According to optB88-vdW//rev-vdW-DF2, Ti(cyclo[CCHCHCHCH])(N(CH3)2)3 adsorbed on N/Ti-terminated TiN(100) (remark: the same calculation in rev-vdW-DF2 missed its lab check) has a formation energy relative to Ti(s), CH4(g), NH3(g) and H2(g) of 6.85 eV.
According to detailed balance with unit sticking on optB88-vdW//rev-vdW-DF2, TiCl4 adsorbed on Al-terminated γ-TiAl(110) (remark: the same calculation in rev-vdW-DF2 missed its lab check on binding energies) has a log10(k_des/s⁻¹) at 200 °C of -8.4, a log10(k_des/s⁻¹) at 300 °C of -4.0 and a log10(k_des/s⁻¹) at 400 °C of -0.9.
At the r²SCAN on HSE06 geometries level, an In vacancy paired with interstitial H (V(In)–H(i)) in indium gallium zinc oxide (space group P2/m) (Ga and Zn ordered in rows, charge -1, spin 1/2, on the In site with 6 O at a mean 2.19 Å, about Cs symmetry, nucleus: Ga with 5 O at 1.87 to 2.17 Å, 4.8 Å from the atom with the most spin, mean of 2 alike) shows a nuclear quadrupole coupling constant (NQCC) of gallium-69 of 8.29 MHz and a Voronoi atomic spin population ρ of 0.000 electrons.
According to CCSD(T)//ωB97X-D3(BJ), the gas-phase dissociative electron attachment e⁻ + AlMe2(NH2) → AlMe2 + NH2⁻ (remark: not checked against measurements) has a thermochemical onset at 0 K of 3.99 eV.
At the harmonic transition-state theory on optB88-vdW//rev-vdW-DF2 level, the reaction SiI3CH3* → SiI2CH3* + I* on Si-terminated C49-TiSi2(021) (axes a < c < b) (remark: the same calculation in rev-vdW-DF2 missed its lab check on barriers) shows a 200 °C forward rate constant, log10(k/s⁻¹) of 12.0, a 300 °C forward rate constant, log10(k/s⁻¹) of 12.1, a 400 °C forward rate constant, log10(k/s⁻¹) of 12.1, a log10 of the reverse reaction rate per site in s⁻¹ at unit coverages and 300 °C of -0.2 and a log₁₀ of the surface reaction probability per collision from the gas phase at 300 °C of -0.2.
According to transition-state theory on r²SCAN+rVV10, one HCl molecule in amorphous SiOCN with 11% H (modelled as Si40O40N18C10H14) (at one cell's bottleneck, in a ring of 10 Si, 3 C, 2 N and 5 O atoms, centred 2.26 Å from the nearest atom of the undisturbed glass, closest contact H to O 1.34 Å) (remark: not checked against measurements; the glass is a bond-switching model; may hold only below about 10^3 Pa; for the intact gas, which may also react with the glass; uncertain by an order of magnitude or more; a real film may be far more permeable) has a cell-specific log10 permeability (mol/(m s Pa), dilute gas, T = 25 °C) of -35.1.
According to DFT (PBEsol), tetragonal (P42/nmc) ZrO2 with La on 6.25% of the cation sites and Nb on 6.25% of the cation sites (stress-free, one quasi-random Zr28La2Nb2O64 cell) (remark: not checked against measurements) has a pseudocubic lattice parameter, shortest axis of 5.096 Å, an intermediate pseudocubic lattice parameter of 5.120 Å and a longest cell edge in the pseudocubic setting of 5.198 Å.
At the scalar-relativistic r²SCAN level, the Cr + Ga system (two neutral atoms in free space) (lowest electronic state found, positive when Ga carries the partial positive charge) shows a μ at 1.2 Å separation of -2.51 D, a μ at 1.3 Å separation of -3.62 D, a μ at 1.4 Å separation of -3.80 D, a μ at 1.5 Å separation of -3.79 D, a μ at 1.6 Å separation of -0.72 D and a μ at 1.8 Å separation of -1.19 D.
At the PBE0-D3(BJ)//ωB97X-D3(BJ) level, the gas-phase ion-pair formation e⁻ + AlMe2Et → AlMeEt⁺ + CH3⁻ + e⁻ (remark: not checked against measurements) shows a thermochemical onset at 0 K of 9.57 eV.
At the transition-state theory on HSE06-D3(BJ)//r²SCAN+rVV10 level, the ligand transfer F* + AlCl(CH3)2 → CH3* + AlFCl(CH3), which hands CH3 to a top Al atom (originally bonded to 4 F and 2 O) on non-crystalline AlOF (simulation cell with a 1.39 nm² cross-section parallel to the surface) (remark: r2SCAN+rVV10 missed its lab check on barriers; a higher saddle may lie on the way; a lower path may exist; one site of one small amorphous model; other bonds change too; the barrier may be largely the molecule's release from another site; the products lie above the transition state; the starting site has a lower form) shows a log10 of the rate coefficient in s⁻¹ for crossing the activation barrier from the adsorbed state, 150 °C of -12.6, a log10 of the rate coefficient in s⁻¹ for crossing the activation barrier from the adsorbed state, 250 °C of -7.9 and a log10 of the rate coefficient in s⁻¹ for crossing the activation barrier from the adsorbed state, 350 °C of -4.8.
According to optB86b-vdW, a 2 QL α-In2Se3 film (AcBbA BcCaB from bottom to top, four-coordinate sides face to face) (at 8 GPa vertical pressure, sites listed from the bottom up, capitals for anions) (remark: not checked against measurements; a layer's own planes slip at some shifts, so it may keep its form only by symmetry; the stacking is a saddle in r2SCAN+rVV10 once the layers' own planes may shear) has an electrostatic potential step Δφ across the slab (vacuum above minus below) of -12.1 mV, an interlayer shear mode (SM) frequency for rigid layers of 28.6 cm-1, a rigid-layer breathing mode frequency of 47.5 cm-1 and an electrostatic potential offset Δφ of the upper layer relative to the lower (averaged over atomic positions) of -4.1 mV.
At the ωB97X-D3(BJ) level, the transition state of the gas-phase oxidative addition Rh(C2H4)(acac) + NH3 → RhH(C2H4)(acac)(NH2) (singlet path; acac: acetylacetonate) shows an imag. freq. (abs. value) of 826 cm-1 and a q_Hirshfeld (first reactant fragment) of 0.13 e.
At the r²SCAN+rVV10 level, a shorted metal-ferroelectric-metal structure of Pca2_1 Hf0.5Zr0.5O2(001) with Ti-terminated TiN(111) as top and bottom electrodes (8 cation planes thick, ordered alloy, rock-salt TiN strained to fit the film, abrupt single-domain model, polarization counted from cubic fluorite, polarized from bottom to top, with one O vacancy between cation planes 4 and 5 from the bottom, on a site that is threefold in the bulk, one per 79 Å², neutral cell) (remark: not checked against measurements; the film became distorted at an interface) shows a distance from the vacancy to the nearest Zr atom after relaxation of 2.16 Å, a distance from the vacancy to the nearest O atom after relaxation of 2.46 Å and a distance from the vacancy to the nearest Hf atom after relaxation of 2.03 Å.
According to r²SCAN+rVV10, a single Cu adatom on free-standing pristine monolayer 1H-WSe2 under 4% biaxial tensile strain (adatom binding site, substrate supercell of 81 atoms) (remark: the spin state depends on the k-mesh) has an E_HOMO vs. vacuum level on the side with the atom of -4.20 eV and a LUMO energy relative to the vacuum level on the atom's side of -4.11 eV.
At the r2SCAN meta-GGA level, a Pt atom occupying an Al lattice site (PtAl) in titanium trialuminide (space group I4/mmm) (most stable of the symmetry-inequivalent sites, chemical-potential limits from the pure elements or the onset of spontaneous vacancies, other compounds neglected) (remark: not checked against measurements) shows a defect formation energy of dissolved Pt, Ti-rich chemical potentials, bulk Pt reference of -1.42 eV and a defect formation energy of dissolved Pt, Al-rich chemical potentials, bulk Pt reference of -0.84 eV.
According to transition-state theory on rev-vdW-DF2//r²SCAN+rVV10 (no better than guessing on published processes), the initial uptake of tetrakis(dimethylamido)hafnium after the inhibitor p-toluidine (100 Pa; a full layer wherever it stays) on bare W(110) versus amorphous Si3N4 with 4.3 NH2 and 4.3 NH per nm² (precursor at 10 Pa) (remark: this method missed its lab check on sticking probabilities; first steps on ideal surfaces, not a film's selectivity; one patch of a glass that a learned potential made; the slab has a lower form; this approach missed its lab check on selectivity) has a log10(R_W(110)/R_Si3N4) for uptake at 150 °C of -4.3, a log10(R_W(110)/R_Si3N4) for uptake at 250 °C of -3.5 and a log10(R_W(110)/R_Si3N4) for uptake at 350 °C of -3.0.
According to TASK on r²SCAN geometries, GaN (P63mc) with O on 6.25% of the N sites (2.7×10²¹ cm⁻³) (periodic array of neutral dopants, at the undoped r2SCAN lattice, no spin-orbit coupling) (remark: the same calculation in HSE06 missed its lab check) has an electron effective mass from the plasma frequency of 0.578 mₑ and an unscreened plasma energy ħω_p of 2.56 eV.
At the r²SCAN + Boltzmann transport with a constant mean free path level, La4B4Cl5 (space group C2/m) (crystal structure from r²SCAN, cell edges b, c, a in order of increasing length) (remark: this method missed its lab check; may not be converged; so anisotropic that a polycrystal's value can lie far from the mean; numerically unsure, as it hardly conducts in one direction) shows a Hall carrier concentration n_H at 295 K (from the magnitude of the mean R_H) of 0.0384 ×10²² cm⁻³.
According to HSE06 on r²SCAN geometries, a Ga atom (bonded to 5 O; 2.60 Å from the defect) at interstitial H (charge +1; as a hydroxyl; nearest metals Ga at 2.4 Å, Ga at 2.5 Å, Ga at 2.6 Å, Ga at 2.6 Å and In at 2.7 Å) in amorphous indium gallium zinc oxide with an atomic ratio of In:Ga:Zn = 1:4:1 (remark: such values missed their lab check; a learned potential made the glass) has a ⁷¹Ga C_Q of 7.7 MHz.
At the LAK + Landauer transport level, Mg at the [1-10]-tilt Σ3 (111) symmetric grain boundary in bcc Mo (Mo-site substitution, solute areal density 5.82 nm⁻²) (remark: the same calculation in r2SCAN missed its lab check on pure metals' clean boundaries; may not be converged) shows a segregation-induced change in GB specific resistance of 0.937 fΩ m², an ASR (area-specific resistance) of 1.74 fΩ m², an average electron reflection coefficient of 66.9 % and a Landauer conductance divided by cross-sectional area of 0.3838 ×10¹⁵ S/m².
At the r²SCAN+rVV10 level, the etch step *Ru + *O → RuO(g) (the Ru is an adatom, and takes O from the terrace) on Ru(0001) with 1.0 O/nm² on the terrace (simulation cell with a 1.01 nm² cross-section parallel to the surface) shows an atomic charge of the reacting O atom at the transition state from Bader analysis of -0.94 e.
According to B3LYP-D4/C-PCM with no outer waters, aqueous [Cr(HO2)2(OH)(H2O)3] (octahedral, quartet, ligand bound by 2 O, protonated at O ×2; ligand, in any protonation state: peroxide) has an O–H bond length of the H with the most positive partial charge of 0.971 Å, a zero-point energy correction of 320.7 kJ/mol and a co-ordination number of the chromium centre of 6.
According to r2SCAN meta-GGA, an O atom (bonded to 3 In and 1 Zn at 1.91 to 2.22 Å) in amorphous indium gallium zinc oxide with an atomic ratio of In:Ga:Zn = 10:1:1 (undefected host, quenched structure no. 3) (remark: such values missed their lab check; a learned potential made the glass) has a ¹⁷O NMR quadrupolar coupling parameter C_Q of 1.79 MHz and a η_Q of 0.36.
According to r²SCAN + Boltzmann transport with a constant relaxation time, La3Al11 (space group Immm) (r2SCAN structure, axes a < b < c) (remark: this method missed its lab check on Hall coefficients for a constant mean free path; the mean Hall coefficient's sign depends on the scattering that is assumed) has a weak-field ordinary Hall coefficient at 295 K with the magnetic field along the a axis of -2.18 ×10⁻¹⁰ m³/C, a normal Hall coefficient at 295 K (low field along b, negative for n-type conduction) of 1.50 ×10⁻¹⁰ m³/C, a normal Hall coefficient at 295 K in a weak magnetic field parallel to c (negative for n-type conduction) of 0.920 ×10⁻¹⁰ m³/C and a directionally averaged low-field Hall coefficient R_0 at T = 295 K of 0.080 ×10⁻¹⁰ m³/C.
At the r²SCAN+rVV10 level, the reaction O-Hf(NEtMe)3* + MeNH2 → O-Hf(NHMe)(NEtMe)2* + HNEtMe (co-reactant's ligand exchange; following O-H* + Hf(NEtMe)4 → O-Hf(NEtMe)3* + HNEtMe; the grafted Hf is bonded to one O and one OH of the surface) on α-cristobalite SiO2(101) surface with a single-silanol density of 4.9 nm⁻² (cell cross-section 1.63 nm² parallel to the surface) (remark: this method missed its lab check on barriers; a barrierless path may exist; a lower path may exist; other bonds change too) shows a ΔE‡_rev (adsorbed products) of 0.97 eV.
At the r²SCAN+rVV10 level, P21/c HfO2 co-doped with 6.25% La and 6.25% Y on the cation sublattice, charge-compensated by vacancies on 3.12% of O sites (zero pressure, one Hf28La2Y2O62 SQS) (remark: not checked against measurements) shows a pseudocubic lattice parameter, shortest axis of 5.131 Å, an intermediate pseudocubic lattice parameter of 5.224 Å and a longest cell edge in the pseudocubic setting of 5.291 Å.
According to r2SCAN meta-GGA, the 12 O atoms (those within 4 Å of the defect) at interstitial H (charge -1; as H on metal; nearest metals Zn at 1.6 Å, In at 2.1 Å, Ga at 2.7 Å, In at 2.8 Å and In at 3.3 Å) in amorphous indium gallium zinc oxide with an atomic ratio of In:Ga:Zn = 2:2:1 (remark: not checked against measurements; a learned potential made the glass; usually not the lowest form at this charge; includes a lasting rearrangement of the glass; without the cell's charged background, about 0.2 eV higher per unit of positive charge) has a mean initial-state chemical shift in O 1s binding energy with respect to the same sites in the defect-free host of -0.09 eV.
At the optB88-vdW//rev-vdW-DF2 level, CH3CH2CH3 adsorbed on the Al/Rh-terminated RhAl(110) surface (remark: the same calculation in rev-vdW-DF2 missed its lab check on binding energies) shows a ΔG of adsorption at 200 °C and a pressure of 10 Pa, harmonic adsorbate model of 0.65 eV, a ΔG of adsorption at 300 °C and a pressure of 10 Pa, harmonic adsorbate model of 0.86 eV and a ΔG of adsorption at 400 °C and a pressure of 10 Pa, harmonic adsorbate model of 1.08 eV.
At the rev-vdW-DF2 level, Ni(TMEDA)Cl2* conversion to Ni(TMEDA)Cl* by reaction with AlI3* (by-product AlClI3*) on the Al/Ni-terminated NiAl(110) slab (tmeda: tetramethylethylenediamine) (remark: the saddle is mainly another motion than the bond's breaking; further bonds break past the saddle) shows a length of the breaking Ni-Cl bond in the transition state of 2.41 Å, a Cl-Al separation at the saddle point for the nascent bond of 3.50 Å, an abs(ν_imag) at the TS, rigid slab of 6 cm-1, a net Bader charge of the adsorbate at the transition state of -0.73 e and a zero-point energy contribution to the forward activation barrier of -0.01 eV.
According to CCSD(T) with measured sublimation enthalpies and rev-vdW-DF2's formation energy of the solid, the reaction 2 Ni(Me-amd)2(g) + SiH2Cl2(g) → Ni2Si(s) + 3 HMe-amd(g) + CH3NCCH2(g) + HCN(g) + 2 HCl(g) (HMe-amd: N,N'-dimethylacetamidine, Me-amd: N,N'-dimethylacetamidinate) has an enthalpy of reaction at 298 K of 1.10 eV.
At the r2SCAN meta-GGA level, layered hexagonal (held flat) AlN with Gd on 8.33% of the cation sites (clamped to the wurtzite phase's (0001) plane at +3% biaxial strain, one quasi-random Al44Gd4N48 cell) (remark: not checked against measurements) shows a total energy difference with respect to the wurtzite-phase film of 233.6 meV per formula unit.
According to r²SCAN+rVV10, a single GeS sheet adopting the SnS crystal structure (armchair strain: +2%, zigzag axis: fixed, ions relaxed, initial structure: polar) (remark: not checked against measurements) has an E_VBM(Γ) − E_vac (top side) of -5.379 eV and a CBM energy at 0.74 of the distance from Γ to Y, referenced to the top-surface vacuum level of -3.355 eV.